{"formula": "PbF2", "sg": "P-62m", "xc": "r²SCAN", "magnetic moment [μB per atom]": 0.00}
{"formula": "CaLu2O4", "sg": "Pnma", "xc": "r²SCAN", "magnetic moment [μB per atom]": 0.00}
{"formula": "orthorhombic TaNbN2Cl2", "sg": "Pmm2, orthorhombic", "xc": "r²SCAN", "magnetic moment [μB per atom]": 0.00}
{"formula": "tetragonal yttrium monotelluride (YTe)", "sg": "P4/nmm, tetragonal", "xc": "r²SCAN", "magnetic moment [μB per atom]": 0.00}
{"formula": "monoclinic KAcSiSe4", "sg": "P21, monoclinic", "xc": "r2SCAN+rVV10", "magnetic moment [μB per atom]": 0.00}
{"formula": "ThIr3B2", "sg": "P6/mmm", "xc": "r²SCAN", "magnetic moment [μB per atom]": 0.03}
{"formula": "cubic Cs2LiAlCl6", "sg": "Fm-3m, cubic", "xc": "PBEsol", "magnetic moment [μB per atom]": 0.00}
{"formula": "monoclinic La2MnCrO6", "sg": "C2/m, monoclinic", "xc": "r²SCAN", "magnetic moment [μB per atom]": 0.00}
{"formula": "tetragonal Mn2FeNi", "sg": "P4mm, tetragonal", "xc": "r²SCAN", "magnetic moment [μB per atom]": 0.00}
{"formula": "monoclinic Tl4ZnB4O9", "sg": "C2, monoclinic", "xc": "r²SCAN", "magnetic moment [μB per atom]": 0.00}
{"formula": "triclinic HgAs2Br4", "sg": "P-1, triclinic", "xc": "r2SCAN+D4", "magnetic moment [μB per atom]": 0.00}
{"formula": "orthorhombic NaLi2Sb", "sg": "Imm2, orthorhombic", "xc": "r²SCAN", "magnetic moment [μB per atom]": 0.00}
{"formula": "tetragonal SrCdSbH", "sg": "P4/nmm, tetragonal", "xc": "r²SCAN", "magnetic moment [μB per atom]": 0.00}
{"formula": "LiTlPb2", "sg": "P4/mmm", "xc": "r²SCAN", "magnetic moment [μB per atom]": 0.00}
{"formula": "Nd2Ti2O7", "sg": "Fd-3m", "xc": "r²SCAN", "remark": "4f moments left out", "magnetic moment [μB per atom]": 0.00}
{"formula": "Sr4PbO5", "sg": "I4/m", "xc": "r²SCAN", "magnetic moment [μB per atom]": 0.00}
{"formula": "rhombohedral BaPb4S5", "sg": "R-3m, rhombohedral", "xc": "r2SCAN+rVV10", "magnetic moment [μB per atom]": 0.00}
{"formula": "orthorhombic Ba3Sr2CaO6", "sg": "Pmm2, orthorhombic", "xc": "r²SCAN", "magnetic moment [μB per atom]": 0.00}
{"formula": "hexagonal YIr3B2", "sg": "P6/mmm, hexagonal", "xc": "r²SCAN", "magnetic moment [μB per atom]": 0.00}
{"formula": "CdHfCl6", "sg": "P-31c", "xc": "HSE06+D3", "magnetic moment [μB per atom]": 0.00}
{"formula": "monoclinic NbS2ICl", "sg": "Cm, monoclinic", "xc": "r2SCAN+rVV10", "magnetic moment [μB per atom]": 0.00}
{"formula": "orthorhombic Li2Pt3Al6", "sg": "Immm, orthorhombic", "xc": "r²SCAN", "magnetic moment [μB per atom]": 0.00}
{"formula": "MoZn9", "sg": "R-3m", "xc": "PBEsol", "magnetic moment [μB per atom]": 0.00}
{"formula": "cubic Ni2AlSi", "sg": "Fm-3m, cubic", "xc": "r²SCAN", "magnetic moment [μB per atom]": 0.00}
{"formula": "α-ZrNCl", "sg": "Pmmn", "xc": "HSE06+D3", "magnetic moment [μB per atom]": 0.00}
{"formula": "tetragonal Nb4NiP", "sg": "P4/mcc, tetragonal", "xc": "r2SCAN+rVV10", "magnetic moment [μB per atom]": 0.00}
{"formula": "orthorhombic perovskite barium metatitanate", "xc": "r²SCAN", "magnetic moment [μB per atom]": 0.00}
{"formula": "NaBa2Mg2Sb2As", "sg": "P63/mmc", "xc": "r²SCAN", "magnetic moment [μB per atom]": 0.00}
{"formula": "monoclinic Rb6Cd8O11", "sg": "C2/c, monoclinic", "xc": "r²SCAN", "magnetic moment [μB per atom]": 0.00}
{"formula": "monoclinic Mo3O9·H2O", "sg": "Cm, monoclinic", "xc": "r2SCAN+rVV10", "magnetic moment [μB per atom]": 0.00}
{"formula": "orthorhombic ZrIrPt", "sg": "Pnma, orthorhombic", "xc": "PBEsol", "magnetic moment [μB per atom]": 0.00}
{"formula": "monoclinic PdSiSe3", "sg": "C2/m, monoclinic", "xc": "rev-vdW-DF2", "magnetic moment [μB per atom]": 0.00}